1. bilayer of ZrSSe (S-Zr-Se from the bottom) in AbC CbA stacking, site letters run upward through the stack, cations lowercase and anions uppercase: optB86b-vdW (remark: not checked against measurements; sensitive to the choice of valence shells) ΔE vs. AbC AcB stacking 61.85 meV per unit cell, vdW gap d_vdW (atomic plane to atomic plane) 3.520 angstrom
2. AbC BaC-stacked ZrSSe on ZrS₂, with ZrSSe ordered S-Zr-Se from the bottom, stacking written from the bottom layer up, anion sites capitalized, lattice mismatch fully accommodated by strain: HSE06-D3(BJ) on r2SCAN+rVV10 geometries (remark: not checked against measurements; sensitive to the layer spacing, which this method didn't relax) ΔE vs. AbC AcB stacking -0.84 meV per unit cell